DFT results

Calculations on a surface Zn atom (bonded to 3 O, and to O of the adsorbate; 1.4 Å below the adsorbate-free surface's top heavy atom) beside intact adsorbed acetylacetone (enol) on hydroxylated wurtzite ZnO(0001), with 5.6 bridging OH per nm² (coverage 0.92 per nm²) with r2SCAN ΔSCF on r2SCAN+rVV10 geometries (remark: the slab has an unscreened polarization field; the slab's own field lowers the top's lines by roughly 0.2 eV against the substrate's; at best metastable, as a reacted form is lower; a bond of the surface opens) yield a XPS chemical shift of Zn 2p3/2 from the substrate component of 0.40 eV and an initial-state contribution to the Zn 2p3/2 core-level shift relative to the substrate peak of 0.24 eV.